DFT results

| Compound | System | Functional | Remark | Result |
|---|---|---|---|---|
| dehydrated amorphous SiO2 with 1.4 free OH groups per nm² and strained, exposed Si atoms | reaction GeH4 → GeH3* + H* (with the H going to the surface's O, opening one of the surface's Si-O bonds), at a gas pressure of 10 Pa, in a 1.45 nm² simulation cell | transition-state theory on optB88-vdW//r²SCAN+rVV10 | r2SCAN+rVV10 missed its lab check on sticking probabilities; one patch of a glass that a learned potential made; the slab has a lower form | Arrhenius activation energy of the reaction from the adsorbed state at 250 °C 1.27 eV; log10(k/s⁻¹) from the adsorbed state at 250 °C -0.2; log10 of the backward rate constant (s⁻¹) at 250 °C -5.4; log10 of the reaction probability per surface collision at 250 °C -11.3 |
| a-HfO2 with a surface OH coverage of 6.7 per nm² | reaction O-H* + HfCp(NMe2)3 → O-Hf(C5H5)(NMe2)2* + HNMe2 (HfCp(NMe2)3 = (cyclopentadienyl)tris(dimethylamido)hafnium) at a full inhibitor layer of hexafluoroacetylacetone (enol) (bound by Hhfac + OH* → C5HO2F6* + H2O; 2.5 per nm²), less one molecule per cell,, at a gas pressure of 10 Pa, in a 1.19 nm² simulation cell | transition-state theory on HSE06-D3(BJ)//r²SCAN+rVV10 | not checked against measurements; from a constrained structure, not a true saddle; one patch of a glass that a learned potential made; the reference layer relaxed to a lower form; with estimated vibrations | Arrhenius activation energy of the reaction from the adsorbed state at 250 °C 1.08 eV; log10(k/s⁻¹) from the adsorbed state at 250 °C -2.3; log10 of the backward rate constant (s⁻¹) at 250 °C 5.0; log10 of the reaction probability per surface collision at 250 °C -12.8 |
| clean Ru(0001) surface | reaction Ru(EtCp)(dmpd) → C14H19Ru* + H* (by C-H scission; Ru(EtCp)(dmpd) = (2,4-dimethylpentadienyl)(ethylcyclopentadienyl)ruthenium) at a full inhibitor layer of butanal (bound by butanal → C4H7O* + ½ H2; 3.8 per nm²), at a gas pressure of 10 Pa, in a 1.57 nm² simulation cell | transition-state theory on rev-vdW-DF2//r²SCAN+rVV10 | not checked against measurements; with estimated vibrations | Arrhenius activation energy of the reaction from the adsorbed state at 250 °C 1.20 eV; log10(k/s⁻¹) from the adsorbed state at 250 °C 2.5; log10 of the backward rate constant (s⁻¹) at 250 °C 11.6; log10 of the reaction probability per surface collision at 250 °C -11.7 |
| clean Mo(110) surface | reaction Mo(C6H6)2 → C12H11Mo* + H* (by C-H scission) at a full inhibitor layer of acetylacetone (enol) (bound by Hacac → C5H7O2* + ½ H2; 3.3 per nm²), less one molecule per cell,, at a gas pressure of 10 Pa, in a 1.54 nm² simulation cell | transition-state theory on rev-vdW-DF2//r²SCAN+rVV10 | not checked against measurements; a spectator ligand has slipped on or left its metal; a structure isn't fully relaxed; from a constrained structure, not a true saddle; with estimated vibrations | Arrhenius activation energy of the reaction from the adsorbed state at 250 °C 2.17 eV; log10(k/s⁻¹) from the adsorbed state at 250 °C -9.2; log10 of the backward rate constant (s⁻¹) at 250 °C -0.8; log10 of the reaction probability per surface collision at 250 °C -20.1 |
| pristine (100) surface of TiN | reaction [C4H10O3Si]H* + MoCl5 → [C4H10O3Si]MoCl4* + HCl at a full inhibitor layer of butyltrihydroxysilane (bound by Si(nBu)(OH)3 → SiC4H11O3* + ½ H2; 5.6 per nm²), less one molecule per cell,, at a gas pressure of 10 Pa, in a 1.78 nm² simulation cell | transition-state theory on r²SCAN+rVV10 | not checked against measurements; the adsorbed precursor is ionized, so this holds only at about one per cell; with estimated vibrations | Arrhenius activation energy of the reaction from the adsorbed state at 400 °C 1.09 eV; log10 A (s⁻¹), reaction from the adsorbed state, 400 °C 10.8; log10(k/s⁻¹) from the adsorbed state at 400 °C 2.6 |
| clean Cu(111) surface | reaction [C6H6N]* + Ru(EtCp)2 → EtCp* + [C6H6N]Ru(EtCp) (Ru(EtCp)2 = bis(ethylcyclopentadienyl)ruthenium) at a full inhibitor layer of aniline (bound by aniline → C6H6N* + ½ H2; 5.4 per nm²), at a gas pressure of 10 Pa, in a 1.48 nm² simulation cell | transition-state theory on rev-vdW-DF2//r²SCAN+rVV10 | not checked against measurements; a surface atom is drawn up, over an unknown barrier; from a constrained structure, not a true saddle; with estimated vibrations | Arrhenius activation energy of the reaction from the adsorbed state at 250 °C 2.87 eV; log10(k/s⁻¹) from the adsorbed state at 250 °C -13.8; log10 of the reaction probability per surface collision at 250 °C -29.0 |
| clean Pt(111) surface | reaction Ru(tmm)(CO)3 → Ru(tmm)(CO)2* + CO* (Ru(tmm)(CO)3 = tricarbonyl(trimethylenemethane)ruthenium) at a full inhibitor layer of bis(dimethylamino)dimethylsilane (bound by SiMe2(NMe2)2 → SiC6H17N2* + ½ H2; 1.2 per nm²), at a gas pressure of 10 Pa, in a 1.67 nm² simulation cell | transition-state theory on rev-vdW-DF2//r²SCAN+rVV10 | not checked against measurements; with estimated vibrations | Arrhenius activation energy of the reaction from the adsorbed state at 250 °C 0.06 eV; log10(k/s⁻¹) from the adsorbed state at 250 °C 12.5; log10 of the backward rate constant (s⁻¹) at 250 °C 3.1; log10 of the reaction probability per surface collision at 250 °C 0.0 |
| hydroxylated m-ZrO2(-111), bridging OH coverage 4.5 nm⁻² | reaction O-H* + HfCl4 → O-HfCl3* + HCl at a full inhibitor layer of (dimethylamino)trimethylsilane (bound by SiMe3(NMe2) + H* → SiC3H9* + C2H7N; 3.0 per nm²), less one molecule per cell,, at a gas pressure of 10 Pa, in a 1.33 nm² simulation cell | transition-state theory on HSE06-D3(BJ)//r²SCAN+rVV10 | not checked against measurements; with estimated vibrations | Arrhenius activation energy of the reaction from the adsorbed state at 250 °C 0.79 eV; log10(k/s⁻¹) from the adsorbed state at 250 °C 5.5; log10 of the backward rate constant (s⁻¹) at 250 °C 7.4; Ea for desorption of the gaseous product (Arrhenius, 250 °C) 0.27 eV; log10 of the first-order rate constant for desorption of the gaseous product in s⁻¹ at 250 °C 12.6; log10 of the reaction probability per surface collision at 250 °C 0.0 |
| a-TiO2 with a surface OH coverage of 4.1 per nm² | reaction O-[C3H9Si]* + Ti(NMe2)4 → O-Ti(NMe2)3* + [C3H9Si]NMe2 (Ti(NMe2)4 = tetrakis(dimethylamido)titanium) at a full inhibitor layer of (dimethylamino)trimethylsilane (bound by SiMe3(NMe2) + H* → SiC3H9* + C2H7N; 3.4 per nm²), at a gas pressure of 10 Pa, in a 1.46 nm² simulation cell | transition-state theory on HSE06-D3(BJ)//r²SCAN+rVV10 | not checked against measurements; an unconfirmed saddle; one patch of a glass that a learned potential made; with estimated vibrations | Arrhenius activation energy of the reaction from the adsorbed state at 250 °C 2.46 eV; log10(k/s⁻¹) from the adsorbed state at 250 °C -16.1; log10 of the backward rate constant (s⁻¹) at 250 °C 0.9; log10 of the reaction probability per surface collision at 250 °C -29.2 |
| β-Si3N4(0001) surface with OH and NH densities of 6.0 and 6.0 nm⁻², respectively | reaction OH* + EtOH → OEt* + H2O (EtOH = ethanol), at a gas pressure of 10 Pa, in a 1.50 nm² simulation cell | transition-state theory on optB88-vdW//r²SCAN+rVV10 | r2SCAN+rVV10 missed its lab check on sticking probabilities; the slab has a lower form | Arrhenius activation energy of the reaction from the adsorbed state at 250 °C 2.07 eV; log10(k/s⁻¹) from the adsorbed state at 250 °C -7.9; log10 of the backward rate constant (s⁻¹) at 250 °C -5.7; log10 of the reaction probability per surface collision at 250 °C -17.7 |
| Si0.5Ge0.5(100)-(2×1), with one H on each dimer atom | reaction Ge-H* + SiMe3(NMe2) → Ge-SiMe3* + HNMe2 (SiMe3(NMe2) = (dimethylamino)trimethylsilane), 1.22 nm² cell, gas at 10 Pa | transition-state theory on ωB97M-V//r²SCAN+rVV10 | r2SCAN+rVV10 missed its lab check on sticking probabilities; one random arrangement of the alloy | Arrhenius activation energy of the reaction from the adsorbed state at 250 °C 1.16 eV; log10(k/s⁻¹) from the adsorbed state at 250 °C -0.1; log10 of the backward rate constant (s⁻¹) at 250 °C 1.0; log10 of the reaction probability per surface collision at 250 °C -12.8 |
| clean W(110) surface | reaction HfCp(NMe2)3 → C11H22HfN3* + H* (by C-H scission; HfCp(NMe2)3 = (cyclopentadienyl)tris(dimethylamido)hafnium) at a full inhibitor layer of benzaldehyde (bound by benzaldehyde → C7H5O* + ½ H2; 2.0 per nm²), less one molecule per cell,, at a gas pressure of 10 Pa, in a 1.48 nm² simulation cell | transition-state theory on rev-vdW-DF2//r²SCAN+rVV10 | not checked against measurements; an unconfirmed saddle; with estimated vibrations | Arrhenius activation energy of the reaction from the adsorbed state at 250 °C 0.47 eV; log10(k/s⁻¹) from the adsorbed state at 250 °C 8.6; log10 of the backward rate constant (s⁻¹) at 250 °C 3.7; log10 of the reaction probability per surface collision at 250 °C 0.0 |
| a-Al2O3 with a surface OH coverage of 7.2 per nm² | reaction O-H* + ZnEt2 → O-ZnEt* + C2H6 (ZnEt2 = diethylzinc), at a gas pressure of 10 Pa, in a 1.11 nm² simulation cell | transition-state theory on ωB97M-V//r²SCAN+rVV10 | r2SCAN+rVV10 missed its lab check on sticking probabilities; one patch of a glass that a learned potential made; the slab has a lower form | Arrhenius activation energy of the reaction from the adsorbed state at 250 °C 0.50 eV; log10(k/s⁻¹) from the adsorbed state at 250 °C 7.2; log10 of the backward rate constant (s⁻¹) at 250 °C -4.4; log10 of the reaction probability per surface collision at 250 °C -0.2 |